{"formula": "Mn-decorated (21-31) twin boundary of hcp-Ru", "case": "substitutional at Ru site, 1.07 solute atoms/nm²", "xc": "r2SCAN meta-GGA", "shortest Mn-Ru distance [Å]": 2.37, "Bader charge of the Mn solute [e]": 0.67, "expansion normal to the boundary, relative to the clean one [Å]": -0.01, "magnetic moment of the Mn solute [μB]": 3.11}